An O atom (bonded to 2 In, 1 Ga and 1 Zn; 3.27 Å from the defect) at an O vacancy (charge 0; the missing O was bonded to 1 Ga and 3 Zn; nearest metals Zn at 1.7 Å, Zn at 1.8 Å, Ga at 1.8 Å, Zn at 2.6 Å and In at 3.4 Å) in InGaZnO4 in the amorphous state was studied in r2SCAN meta-GGA (remark: not checked against measurements; a learned potential made the glass; with the core hole its sign may differ), where its initial-state O 1s binding-energy shift (relative to its element's mean in the defect-free film) equals 0.58 eV and its initial-state O 1s binding-energy shift (relative to the same atom without the defect) equals 0.07 eV.